{"compound": "V3Ga2C", "space_group": "P4132", "system": "interstitial Be", "method": "r2SCAN", "binding energy Eb of one inserted Be atom [eV]": -2.91, "relaxation volume Ω_rel of an interstitial beryllium atom [Å3]": 11.0, "Δμ_tot of the cell upon incorporation of a single Be atom [μ_B]": 0.00}
{"compound": "BaSn3O4", "space_group": "P-62c", "system": "start: r²SCAN", "method": "G₀W₀@r2SCAN", "minimum direct band gap Eg (G0W0 on r2SCAN) [eV]": 3.13, "offset of the smallest direct gap above the band gap in G0W0 starting from r2SCAN [eV]": 0.00}
{"compound": "Rb2Zn3F8", "space_group": "C2/m", "method": "r2SCAN+rVV10", "density ρ [g/cc]": 4.16, "energy relative to competing phases [meV per atom]": 70, "atomisation energy per atom [eV atom⁻¹]": 3.80}
{"compound": "B2 RuAl", "space_group": "Pm-3m", "system": "(310) surface", "method": "r2SCAN", "γ_surf [J/m^2]": 2.7}
{"compound": "CuAgZn2", "space_group": "P4/mmm", "method": "r2SCAN", "shear modulus [GPa]": 38, "E [GPa]": 104}
{"compound": "Ni2Ge3O8", "space_group": "C2/m", "method": "HSE06", "average volume per atom [A^3/atom]": 10}
{"compound": "Li2SiO3", "space_group": "Cmc2_1", "method": "HSE06", "calculated electronic band gap [eV]": 7.2}
{"compound": "PdTe4", "space_group": "C2/m", "method": "rev-vdW-DF2", "formation energy from the elements [eV atom⁻¹]": -0.1}
{"compound": "Ga4SnO7", "space_group": "Pmn2_1", "method": "r2SCAN", "shear modulus [GPa]": 26, "E [GPa]": 64}
{"compound": "SrNi3Ge2", "space_group": "P6_3/mmc", "system": "(0001) slab", "method": "r2SCAN", "molecular H2S adsorption energy (DFT, r2SCAN) [eV]": -0.69}
{"compound": "In24CrSi11S36", "space_group": "P1", "method": "r2SCAN+rVV10", "remark": "the magnetic order is undecided", "highest magnetic moment on any atom [μ_B]": 3.26, "magnetization [T]": 0.03, "min(E_non-FM) − EFM [meV per magnetic atom]": 0.0}
{"compound": "wurtzite-stannite Cu2ZnSiSe4", "system": "neutral V(Cu) defect", "method": "r2SCAN", "vacancy-induced Δμ_tot [μ_B]": 0.00}
{"compound": "ZnAl2O4 spinel", "space_group": "Fd-3m", "method": "DD-RSH-CAM with spin-orbit coupling", "calculated electronic band gap [eV]": 8.0}
{"compound": "AgCuCdSiTe4", "space_group": "I-4", "method": "HSE06", "average volume per atom [A^3/atom]": 30}
{"compound": "Sc16Cu32Ga15Si", "space_group": "Im-3m", "method": "r2SCAN", "compression modulus [GPa]": 120}
{"compound": "MnPd14Sb", "space_group": "P4/mmm", "method": "r2SCAN", "shear modulus [GPa]": 45, "E [GPa]": 124}
{"compound": "Tl2Cu2SnTe4", "space_group": "Fmm2", "method": "the study of doping limits (r2SCAN+rVV10, against HSE06's band edges)", "n-type Fermi-level pinning position below the conduction band edge [eV]": 0.18, "Fermi-level limit for hole doping, measured upward from the top of the valence band [eV]": 0.30}
{"compound": "Ti3CN2", "space_group": "P-3m1", "method": "r2SCAN", "average volume per atom [A^3/atom]": 10}
{"compound": "Mn2Fe3Al3", "space_group": "Immm", "system": "(114) slab", "method": "r2SCAN", "γ_surf [J/m^2]": 1.7}
{"compound": "Sc4In2O", "space_group": "I4/mmm", "method": "r2SCAN", "average volume per atom [A^3/atom]": 20}
{"compound": "Zn8Ti7SiN16", "space_group": "P1", "method": "PBEsol", "density ρ [g/cc]": 4.96, "energy relative to competing phases [meV per atom]": 35}
{"compound": "ordered ZnTe0.25Se0.75", "space_group": "I-42m", "method": "r2SCAN+rVV10", "average volume per atom [A^3/atom]": 24}
{"compound": "CuIn31Sn16Se16", "space_group": "P2", "method": "HSE06", "calculated electronic band gap [eV]": 0.3}
{"compound": "NaV3O7", "space_group": "P1", "method": "r2SCANh", "calculated smallest valence-to-conduction band separation at the same k-point [eV]": 1.92, "density ρ [g/cc]": 3.46, "energy relative to competing phases [meV per atom]": 11}
{"compound": "Cd2Nb2O7", "space_group": "Fd-3m", "system": "neutral Nb vacancy, Nb-rich", "method": "r2SCAN", "energy of formation [eV]": 13.3}
{"compound": "LuFe2BC", "space_group": "Cmcm", "method": "r2SCAN", "compression modulus [GPa]": 177}
{"compound": "ErB2C2", "space_group": "P4/mbm", "system": "(102) surface", "method": "r2SCAN", "γ_surf [J/m^2]": 1.9}
{"compound": "Ba7BiRu16O48", "space_group": "P31m", "method": "r2SCAN", "compression modulus [GPa]": 87}
{"compound": "ScNb3O9", "space_group": "C2/c", "method": "a search for hops corrected in HSE06 (with a learned potential, which alone relaxed some or all structures)", "remark": "here with no correction for the supercell's size", "3D migration barrier of interstitial H (HSE06) [eV]": 0.754}
{"compound": "PdTl2As", "space_group": "R3m", "system": "(0001) slab", "method": "r2SCAN+rVV10", "CO adsorption energy with the functional used in this calculation [eV]": -0.12}
{"compound": "HgCd2O3", "space_group": "R-3m", "system": "Na(Cd) defect", "method": "r2SCAN, against HSE06's band edges", "donor energy level below the bottom of the conduction band [eV]": 1.19}
{"compound": "Hf3Zr6N", "space_group": "Cmc21", "method": "r2SCAN", "remark": "−3.30 eV and −2.58 eV on other faces", "adsorption energy E_ads of F at the r2SCAN level [eV]": -3.285}